DFT results

Formula	Symmetry	Functional	Result
tetragonal NbPd₆Sn	P4/mmm, #123	r2SCAN meta-GGA	Drude plasma energy ħΩ_p 3.19 eV; r.m.s. Fermi speed 3.44 ×10⁵ m/s; ρ_0λ product 19.1 ×10⁻¹⁶ Ω m²; smallest intraband plasma frequency 3.12 eV; largest principal plasma frequency 3.31 eV; figure of merit ρλ along the optimal transport axis 18.1 ×10⁻¹⁶ Ω m²
tetragonal CaGe₂Rh₂	P4/nmm, #129	r2SCAN meta-GGA	Drude plasma energy ħΩ_p 3.93 eV; r.m.s. Fermi speed 4.94 ×10⁵ m/s; ρ_0λ product 17.1 ×10⁻¹⁶ Ω m²; smallest intraband plasma frequency 2.14 eV; largest principal plasma frequency 4.57 eV; figure of merit ρλ along the optimal transport axis 12.8 ×10⁻¹⁶ Ω m²
orthorhombic Au₁₃Pd₃	Amm2, #38	r2SCAN meta-GGA	Drude plasma energy ħΩ_p 6.71 eV; r.m.s. Fermi speed 9.96 ×10⁵ m/s; ρ_0λ product 11.5 ×10⁻¹⁶ Ω m²; smallest intraband plasma frequency 6.47 eV; largest principal plasma frequency 6.98 eV; figure of merit ρλ along the optimal transport axis 10.9 ×10⁻¹⁶ Ω m²
monoclinic Mo₂Ti₆Zn	C2/m, #12	r2SCAN meta-GGA	Drude plasma energy ħΩ_p 2.28 eV; r.m.s. Fermi speed 1.99 ×10⁵ m/s; ρ_0λ product 20.4 ×10⁻¹⁶ Ω m²; smallest intraband plasma frequency 2.00 eV; largest principal plasma frequency 2.52 eV; figure of merit ρλ along the optimal transport axis 17.2 ×10⁻¹⁶ Ω m²
monoclinic NRh₂Zr₆	C2/m, #12	r2SCAN meta-GGA	Drude plasma energy ħΩ_p 2.92 eV; r.m.s. Fermi speed 2.68 ×10⁵ m/s; ρ_0λ product 16.7 ×10⁻¹⁶ Ω m²; smallest intraband plasma frequency 2.62 eV; largest principal plasma frequency 3.38 eV; figure of merit ρλ along the optimal transport axis 13.4 ×10⁻¹⁶ Ω m²
hexagonal B₂Co₃Y	P6/mmm, #191	r2SCAN meta-GGA	Drude plasma energy ħΩ_p 3.01 eV; r.m.s. Fermi speed 3.30 ×10⁵ m/s; ρ_0λ product 19.8 ×10⁻¹⁶ Ω m²; smallest intraband plasma frequency 1.99 eV; largest principal plasma frequency 4.39 eV; figure of merit ρλ along the optimal transport axis 9.63 ×10⁻¹⁶ Ω m²
tetragonal OsP₂RuSr	I-4m2, #119	r2SCAN meta-GGA	Drude plasma energy ħΩ_p 3.73 eV; r.m.s. Fermi speed 5.51 ×10⁵ m/s; ρ_0λ product 20.4 ×10⁻¹⁶ Ω m²; smallest intraband plasma frequency 3.30 eV; largest principal plasma frequency 3.93 eV; figure of merit ρλ along the optimal transport axis 18.9 ×10⁻¹⁶ Ω m²
tetragonal Ba₂CuO₆Os	I4/mmm, #139	r²SCAN+U	Drude plasma energy ħΩ_p 1.73 eV; r.m.s. Fermi speed 1.56 ×10⁵ m/s; ρ_0λ product 31.1 ×10⁻¹⁶ Ω m²; smallest intraband plasma frequency 1.21 eV; largest principal plasma frequency 1.94 eV; figure of merit ρλ along the optimal transport axis 27.1 ×10⁻¹⁶ Ω m²
triclinic Ag₄Al₂Zn₃	P-1, #2	r2SCAN meta-GGA	Drude plasma energy ħΩ_p 6.86 eV; r.m.s. Fermi speed 11.8 ×10⁵ m/s; ρ_0λ product 12.9 ×10⁻¹⁶ Ω m²; smallest intraband plasma frequency 6.34 eV; largest principal plasma frequency 7.36 eV; figure of merit ρλ along the optimal transport axis 11.9 ×10⁻¹⁶ Ω m²
tetragonal CrGa₂Pt₉	P4/mmm, #123	r2SCAN meta-GGA	Drude plasma energy ħΩ_p 3.63 eV; r.m.s. Fermi speed 2.71 ×10⁵ m/s; ρ_0λ product 12.1 ×10⁻¹⁶ Ω m²; smallest intraband plasma frequency 3.07 eV; largest principal plasma frequency 3.88 eV; figure of merit ρλ along the optimal transport axis 10.6 ×10⁻¹⁶ Ω m²
monoclinic lanthanum nickel carbide	Cc, #9	r2SCAN meta-GGA	Drude plasma energy ħΩ_p 2.24 eV; r.m.s. Fermi speed 2.50 ×10⁵ m/s; ρ_0λ product 26.0 ×10⁻¹⁶ Ω m²; smallest intraband plasma frequency 1.89 eV; largest principal plasma frequency 2.68 eV; figure of merit ρλ along the optimal transport axis 19.7 ×10⁻¹⁶ Ω m²
cubic AsMn₂V	Fm-3m, #225	r2SCAN meta-GGA	Drude plasma energy ħΩ_p 3.66 eV; r.m.s. Fermi speed 2.87 ×10⁵ m/s; ρ_0λ product 12.5 ×10⁻¹⁶ Ω m²; charge-current spin polarization P_j -26 %